Calculated properties

With DFT-HSE06, we obtain for F on O's site next to Zn on In's site in bixbyite In2O3 [Ia-3] (charge +1, spin 1/2, on the In site with 6 O at a mean 2.19 Å, about C1 symmetry, nucleus: In with 6 O at 2.12 to 2.39 Å, 4.78 Å from the atom with the most spin) (remark: the isotropic part lacks core polarization) a principal ¹¹⁵In hyperfine value (smallest in size) of -161 MHz, a principal ¹¹⁵In hyperfine value (middle in size) of -166 MHz and a principal ¹¹⁵In hyperfine value (largest in size) of -167 MHz.